Q: What does LDA give for RhF<sub>3</sub> (rhodium trifluoride) in R-3c, rhombohedral?
A: The formation energy is -1.68 eV per atom.
Measurements on it find a formation enthalpy of -143.6 kcal/mol (298 K).

Q: What does PBEsol give for Mg<sub>2</sub>HgZn<sub>2</sub>Se<sub>5</sub> in I-4m2, tetragonal (pressure: 1.5 GPa)?
A: The volume is 24.4 Å³ per atom.

Task: estimate the rMS-RPBEl result for ZnPt<sub>2</sub>In in Pmm2, orthorhombic ((010) in-plane biaxial strain of +1%).
Answer: volume 16.1 Å³ per atom

Task: estimate the PET-OMAD-S (machine-learned potential) result for LaY<sub>2</sub>NC<sub>2</sub> in P-3m1, trigonal (ε<sub>biax</sub> = +2% in the (0001) plane, all other strains zero).
Answer: lowest optical phonon at the zone centre (negative if imaginary) 78.66 cm⁻¹